Compound  Space group  Theory  Calculated band gap [eV]
Bi2SnTe4  R-3m  HSEsol  0.64
SrAlSnH  P3m1, #156  DFT (r2SCAN)  0.87